First-principles data

| formula | space group | system | theory | remark | ¹¹B quadrupolar coupling constant CQ [MHz] | asymmetry parameter of the electric-field-gradient (EFG) tensor | Voronoi spin population of the atom [electrons] | integrated p spin density inside the atomic PAW sphere [electrons] |
|---|---|---|---|---|---|---|---|---|
| h-BN | P6_3/mmc, hexagonal | Al substitutional on B, at the measured lattice, charge -1, spin 1/2, about Cs symmetry, nucleus: B with 3 N at 1.44 to 1.45 Å, 2.53 Å from the atom with the most spin, mean of 2 alike | HSE06 | this charge is never the stable one | 3.62 | 0.01 | 0.023 | 0.011 |